AlHf3C2 MAX phase (P6_3/mmc, No. 194)
functional: r²SCAN+rVV10
calculated E_g: 0.00 eV